Computed values

crystal & case & theory & remark & isotropic ²⁷Al HFCC [MHz] & b(²⁷Al) = (A∥ − A_iso)/2 [MHz] \\
\hline
wurtzite AlN & Be(Al)–S(N) center, charge +1, spin 1/2, about Cs symmetry, nucleus: Al with 4 N at 1.89 to 1.90 Å, 2.85 Å from the atom with the most spin & DD-PBE0 on HSE06 geometries & the isotropic part lacks core polarization & 6.74 & 0.41 \\